Simulation summary

We ran CCSD(T)//ωB97X-D3(BJ) on the gas-phase dissociative ionization e⁻ + CH2NHMe → CH3NHCH + H⁺ + 2 e⁻ (parent molecule: methylaminomethyl radical) (remark: not checked against measurements) and found that its thermodynamic threshold energy at 0 K is 16.56 eV.